Task: estimate the result of a mean-field microkinetic model on optB88-vdW//rev-vdW-DF2 (worse than guessing on published processes) for thermal ALD of NiSi on Ni/Si-terminated NiSi(111) from Ni(dmap)2, then SiH4, then H2 (doses: 10 Pa for 2 s then 100 Pa for 10 s then 100 Pa for 10 s, with 5 s purges, dmap: 1-dimethylamino-2-propoxide) (remark: this model missed its lab check; the precursor already loosens a ligand as it lands; the model has no sink for the precursor's carbon, so any that stays limits growth; saturation is unsure, as dense layers rebuild the surface; self-limited growth, with solid SiO2 favoured).
Answer: net GPC (Ni, 300 °C) 0.25 atoms/nm² and net GPC (Si, 300 °C) 0.31 atoms/nm²